Crystal & Space group & System & Theory & Result \\
\hline
calcium-ferrite-type CaGa$_{2}$O$_{4}$ & No. 62 & - & hybrid DFT (HSE06) & calculated bandgap 5.16 eV \\
Cd$_{5}$OS$_{4}$ & No. 82 & temperature: 300 & derived from AMSET without the carriers' screening of phonons (r²SCAN's bands fitted to HSE06's, with spin-orbit coupling), and from the phonons' Boltzmann equation (r²SCAN+rVV10) & peak n-type ZT at 600 K with the lattice thermal conductivity scaled from 300 K 0.086 \\
stannite CuZn$_{2}$InS$_{4}$ & - & - & HSE06+D3 & volume 19.9 Å^3/atom \\
MgVO$_{3}$ & No. 63 & (111) face & DFT (r2SCAN) & surface energy σ 0.83 J/m^2 \\